r²SCAN gives Eu₃Ti₂O₅ (Immm) (remark: the magnetic order is undecided) a magnetic moment per atom of 0.0 μB/atom.